Calculations on the (111) surface plane of In$_2$Y$_6$C in Fm-3m, no. 225 (t$_{film}$ = 22.4 Å) with HISS yield a calculated band gap of 0.00 eV.

Calculations on the (11-20) surface plane of Al$_4$PtRu in R-3m, no. 166 (t$_{film}$ = 6.2 Å) with GGA-PBEsol yield a surface energy of 1.50 J/m2.

With GGA-PBEsol, we obtain for the point defect Hf$_{\mathrm{Zr}}$ in ordered ZrSb$_{0.5}$P$_{0.5}$ in P6$_3$/mmc, no. 194 (substitution level 1/16) a substitutional energy of 0.34 eV.

With HISS, we obtain for ordered In$_{0.8}$Al$_{0.2}$P$_{0.4}$As$_{0.6}$ in Cm, no. 8 a calculated minimum vertical band gap of 1.466 eV and a hole effective mass (harmonic mean over directions) of 0.198 m_0.